[DFT-r2SCAN] K2PdC2 (P-3m1): mean vibrational wavenumber of the K sublattice = 107 cm-1, mean vibrational wavenumber of the Pd sublattice = 127 cm-1, mean vibrational wavenumber of the C sublattice = 609 cm-1
[DFT-r2SCAN] AlSiO3 (P-31m): mean vibrational wavenumber of the Al sublattice = 436 cm-1, mean vibrational wavenumber of the Si sublattice = 535 cm-1, mean vibrational wavenumber of the O sublattice = 543 cm-1
[r2SCAN+U] La5Mo2O12 (P1): mean vibrational wavenumber of the La sublattice = 139 cm-1, mean vibrational wavenumber of the Mo sublattice = 235 cm-1, mean vibrational wavenumber of the O sublattice = 383 cm-1
[DFT-r2SCAN] Zn3B7O13F (R3c): mean vibrational wavenumber of the Zn sublattice = 170 cm-1, mean vibrational wavenumber of the B sublattice = 880 cm-1, mean vibrational wavenumber of the O sublattice = 612 cm-1, mean vibrational wavenumber of the F sublattice = 238 cm-1
[DFT-r2SCAN] CaSO4 (P6422): mean vibrational wavenumber of the Ca sublattice = 205 cm-1, mean vibrational wavenumber of the S sublattice = 693 cm-1, mean vibrational wavenumber of the O sublattice = 508 cm-1
[DFT-r2SCAN] CaZrN2 (R-3m): mean vibrational wavenumber of the Ca sublattice = 247 cm-1, mean vibrational wavenumber of the Zr sublattice = 199 cm-1, mean vibrational wavenumber of the N sublattice = 447 cm-1